* cubic IrCaLiH6 in F-43m, cubic: DFT (PBEsol) heat of formation -0.61 eV/atom
* tetragonal Be2SeTe in I-42d, tetragonal: SCAN+rVV10 V/N 19.6 Å³ per atom
* tetragonal Mo2SrO4 in I4_1/amd, tetragonal: WC (remark: doubtful: the gap is so narrow that the bands may be crossed or inverted) theoretical smallest valence-to-conduction band gap at the same k-point 0.015 eV
* cubic AlMoMnW in F-43m, cubic: MACE-MPA-0 (machine-learned potential) (remark: without LO-TO splitting) top zone-centre optical mode 317 1/cm
* triclinic SnC7Si4 in P1, triclinic: HSE06 hybrid DFT (remark: doubtful: it includes the strain energy of another functional's geometry) heat of formation 0.62 eV/atom
* trigonal BaK2O2 in P-3m1, trigonal: DFT (PBEsol) theoretical smallest valence-to-conduction band gap at the same k-point 2.503 eV
* hexagonal Al3Pd2Y in P6/mmm, hexagonal: MGGAC electronic DOS in a window of about ±0.2 eV centered on the Fermi energy 0.377 states/eV per atom
* rhombohedral Pt2Ti2GeSi in R3m, rhombohedral: DFT (PBEsol) V/N 16.9 Å³ per atom
* tetragonal HfZnN2 in I-42d, tetragonal, under biaxial strain of +2.4% in the (001) plane: HSEsol theoretical smallest valence-to-conduction band gap at the same k-point 3.846 eV
* Cs2LiAg3F6 in C2: MS0 average electron effective mass 0.54 m₀
* tetragonal Cd3Ni2Co in P4/mmm, tetragonal: HSE06 hybrid DFT (remark: without LO-TO splitting) top zone-centre optical mode 208 1/cm
* hexagonal Mo2WSe2Te4 in P-6m2, hexagonal, under biaxial strain of -1.5% in the (0001) plane: HSE06 hybrid DFT theoretical smallest valence-to-conduction band gap at the same k-point 1.103 eV
* InGa2AlSb4 in Amm2, -3% biaxial strain in the (100) plane, other dimensions held: r²SCAN+D4 theoretical electronic band gap 0.52 eV
* tetragonal Zn2AuZr3 in P4mm, tetragonal: HSE06 hybrid DFT (remark: doubtful: it includes the strain energy of another functional's geometry) heat of formation -0.31 eV/atom
* hexagonal CuLuO2 in P6_3/mmc, hexagonal, under biaxial strain of -0.5% in the (10-10) plane: r2SCAN meta-GGA εs 10.4
* cubic Ir4ErSr in F-43m, cubic: DFT (PBEsol) heat of formation -0.46 eV/atom